DFT results

We ran HSE06 on Ba2NF [R-3m] and found that its theoretical energy band gap is 1.9 eV.
When AgNTi₂ [C2/m, monoclinic] is calculated with a learned potential, on a structure that the potential relaxed and DFT didn't, the mean atomic volume of the structure optimised with a machine-learned potential and not with DFT is 13.51 A^3/atom, the MLIP formation energy (MLIP-relaxed structure, no DFT relaxation) is -0.916 eV per atom and the machine-learned force field energy above the hull of competing phases (MLFF-optimised geometry, not optimised by DFT) is 84 meV/atom.